With r2SCAN, we obtain for cubic NbFeCoIn (F-43m, cubic) a mean Bader charge (Nb) of 0.87 e, a mean Bader charge (Fe) of -0.38 e, a mean Bader charge (Co) of -0.49 e and a mean Bader charge (In) of 0.00 e.
Calculations on hexagonal NiO2 (P63mc, hexagonal) with r²SCAN+U+rVV10 yield a mean Bader charge (Ni) of 1.54 e and a mean Bader charge (O) of -0.77 e.